Calculated properties

HSE run on FeZn2 in Cmcm, (001) surface, 8.4 Å film finished: calculated VBM–CBM gap = 0.0 eV
LDA run on AuFe2Pt (110) surface in P4/mmm, No. 123, 3.8 Å thick film finished: calculated VBM–CBM gap = 0.0 eV
HSE run on ScW5 in C2/m, No. 12 finished: calculated VBM–CBM gap = 0.0 eV
HSE run on YbPtSb in F-43m, (110) surface, 6.9 Å film finished: calculated VBM–CBM gap = 0.0 eV